Compound, Space group, Theory, Result
BiICl4, C2/c, r²SCAN+rVV10, average Bader volume of Bi 20.1 Å3; average Bader volume of I 40.7 Å3; average Bader volume of Cl 30.5 Å3
rhombohedral Sr-Pd-In-Ga compound SrPd4In2Ga, "R-3m, no. 166", r²SCAN, average Bader volume of Sr 20.1 Å3; average Bader volume of Pd 21.8 Å3; average Bader volume of In 20.0 Å3; average Bader volume of Ga 12.5 Å3
ScFePd6, P4/mmm, r²SCAN, average Bader volume of Sc 9.8 Å3; average Bader volume of Fe 10.9 Å3; average Bader volume of Pd 16.6 Å3
VAu5, Cmmm, r²SCAN, average Bader volume of V 10.8 Å3; average Bader volume of Au 18.5 Å3
orthorhombic CCl3F, "Pbca, no. 61", r²SCAN+rVV10, average Bader volume of C 4.9 Å3; average Bader volume of Cl 28.9 Å3; average Bader volume of F 14.6 Å3
Ba2PrRuO6, C2/m, r²SCAN, average Bader volume of Ba 23.4 Å3; average Bader volume of Pr 16.2 Å3; average Bader volume of Ru 9.7 Å3; average Bader volume of O 13.8 Å3
rhombohedral Sc-Mg-Au compound Sc3MgAu4, "R-3m, no. 166", r²SCAN, average Bader volume of Sc 10.8 Å3; average Bader volume of Mg 6.2 Å3; average Bader volume of Au 28.3 Å3
KSr2NpO5, Immm, r²SCAN+U, average Bader volume of K 22.0 Å3; average Bader volume of Sr 18.1 Å3; average Bader volume of Np 14.8 Å3; average Bader volume of O 17.4 Å3
orthorhombic Sr-Zn-Ga-Sn compound SrZnGa2Sn, "Imm2, no. 44", r²SCAN, average Bader volume of Sr 20.1 Å3; average Bader volume of Zn 19.7 Å3; average Bader volume of Ga 22.9 Å3; average Bader volume of Sn 28.1 Å3
Rb4Sb2S5, Cm, r²SCAN+rVV10, average Bader volume of Rb 28.4 Å3; average Bader volume of Sb 32.2 Å3; average Bader volume of S 37.0 Å3
B20 CoGe, -, r²SCAN, average Bader volume of Co 11.1 Å3; average Bader volume of Ge 13.1 Å3
BeSeO3·H2O, P212121, r²SCAN, average Bader volume of Be 1.4 Å3; average Bader volume of H 1.6 Å3; average Bader volume of Se 15.1 Å3; average Bader volume of O 15.6 Å3
orthorhombic Zr-Zn compound Zr2Zn, "Cmcm, no. 63", r²SCAN, average Bader volume of Zr 19.2 Å3; average Bader volume of Zn 21.6 Å3
orthorhombic CaNi5P2 (calcium nickel phosphide), "Immm, no. 71", r²SCAN, average Bader volume of Ca 12.2 Å3; average Bader volume of Ni 12.2 Å3; average Bader volume of P 14.7 Å3
Ga9As8N, P1, r²SCAN, average Bader volume of Ga 15.7 Å3; average Bader volume of As 27.9 Å3; average Bader volume of N 16.1 Å3
monoclinic Rb2Ra3Br8 (rubidium radium bromide), "C2/m, no. 12", r²SCAN+rVV10, average Bader volume of Rb 30.0 Å3; average Bader volume of Ra 33.4 Å3; average Bader volume of Br 46.8 Å3
orthorhombic YCu2Ge (yttrium copper germanide), "Cmcm, no. 63", r²SCAN, average Bader volume of Y 15.0 Å3; average Bader volume of Cu 16.0 Å3; average Bader volume of Ge 20.1 Å3
trigonal ordered Ba0.25Sr0.75Zn2, "P3m1, no. 156", r²SCAN, average Bader volume of Ba 27.1 Å3; average Bader volume of Sr 20.5 Å3; average Bader volume of Zn 23.3 Å3
monoclinic Cs2Pb2Te3 (cesium lead telluride), "C2/c, no. 15", r²SCAN+rVV10, average Bader volume of Cs 40.5 Å3; average Bader volume of Pb 31.7 Å3; average Bader volume of Te 50.1 Å3
Ca2Ag3ZnSn4, P-4m2, r²SCAN, average Bader volume of Ca 15.9 Å3; average Bader volume of Ag 25.1 Å3; average Bader volume of Zn 18.3 Å3; average Bader volume of Sn 28.5 Å3
trigonal LiCaAlF6 (lithium calcium aluminum fluoride), "P-31c, no. 163", r²SCAN, average Bader volume of Li 2.8 Å3; average Bader volume of Ca 11.9 Å3; average Bader volume of Al 3.0 Å3; average Bader volume of F 14.4 Å3
cubic Sr-Sc-Ir compound SrScIr4, "F-43m, no. 216", r²SCAN, average Bader volume of Sr 15.0 Å3; average Bader volume of Sc 11.3 Å3; average Bader volume of Ir 20.1 Å3
Nd3Ni13B2, P6/mmm, r²SCAN, average Bader volume of Nd 17.4 Å3; average Bader volume of Ni 12.8 Å3; average Bader volume of B 7.8 Å3
CaNiRh, Imma, r²SCAN, average Bader volume of Ca 12.5 Å3; average Bader volume of Ni 15.5 Å3; average Bader volume of Rh 20.8 Å3
orthorhombic Ca-Mg-Sn compound CaMgSn, "Pnma, no. 62", r²SCAN, average Bader volume of Ca 16.0 Å3; average Bader volume of Mg 8.5 Å3; average Bader volume of Sn 56.3 Å3
cubic Sc-Cu-Bi compound Sc3Cu3Bi4, "I-43d, no. 220", r²SCAN, average Bader volume of Sc 13.0 Å3; average Bader volume of Cu 17.4 Å3; average Bader volume of Bi 31.2 Å3
C14H22N2NiO4S4, P-1, r²SCAN+rVV10, average Bader volume of N 10.3 Å3; average Bader volume of H 5.7 Å3; average Bader volume of Ni 12.3 Å3; average Bader volume of C 7.7 Å3; average Bader volume of O 17.8 Å3; average Bader volume of S 26.8 Å3
trigonal CaSnS2O8, "P-3m1, no. 164", r²SCAN, average Bader volume of Ca 12.4 Å3; average Bader volume of Sn 22.9 Å3; average Bader volume of S 3.4 Å3; average Bader volume of O 15.7 Å3
AgBi4Te7, P-3m1, r²SCAN+rVV10, average Bader volume of Ag 20.3 Å3; average Bader volume of Bi 27.0 Å3; average Bader volume of Te 38.1 Å3
monoclinic Au3SnSb (gold tin antimonide), "P21/m, no. 11", r²SCAN+rVV10, average Bader volume of Au 25.0 Å3; average Bader volume of Sn 19.5 Å3; average Bader volume of Sb 24.8 Å3
monoclinic Ni-Rh-Cu compound Ni2RhCu3, "P21/m, no. 11", r²SCAN, average Bader volume of Ni 11.1 Å3; average Bader volume of Rh 15.0 Å3; average Bader volume of Cu 11.1 Å3
ScZrFeNi, F-43m, r²SCAN, average Bader volume of Sc 10.6 Å3; average Bader volume of Zr 14.8 Å3; average Bader volume of Fe 19.3 Å3; average Bader volume of Ni 19.3 Å3